formula	symmetry	functional	energy of formation [eV/atom]
tetragonal La5RhAg4	P4/mmm	DFT-r2SCAN	-0.35
monoclinic Mg2AgAuAs2	Pm	DFT-r2SCAN	-0.35